Computed values

With r²SCAN+U, we obtain for a (130) slab of Fe₃CaO₅ (space group No. 63) (top layer CaO, then 2 O) a moment within spheres of topmost atoms (Fe) of 3.84 μB.